[r²SCAN] (111) Pt3Hg surface in Pm-3m, #221, d_slab = 11.5 Å: nearest-neighbor distance averaged over all atoms = 2.810 angstrom, vertical distance between the film's topmost and bottommost nuclei = 10.06 angstrom, minimum distance between any two atoms = 2.789 angstrom
[LDA] Sb2STe2 in R3m, sheet, 1 layer (remark: doubtful): CBM depth below vacuum = 4.24 eV
[r2SCAN+D3(BJ)] Ag2CO3 in P21/m, (001) surface, 9.8 Å film: CBM depth below vacuum = 5.06 eV
[r²SCAN] calcite-type chromium borate, tin at the chromium position, 1 in every 8 substituted: substitution energy = 3.48 eV